Q: What does DFT-PBE give for cubic BeTe (space group Fm-3m)?
A: The density of states within about 0.2 eV of the Fermi level is 0.310 states/eV per atom, the mean Fermi velocity is 6.770 10⁵ m/s and the energy relative to the zinc blende structure is 508.7 meV/atom.

Q: What does DFT-PBEsol give for rhombohedral Cs2LiInCl6 (space group R-3m) (+1.6% equibiaxial strain in (0001))?
A: The electron effective mass is 0.72 m_e.